Calculated properties

- Ti2HfSe6 (P-31m), ordered, space group P-31m, 67% unlike pairs: LDA calculated E_gap 0.0 eV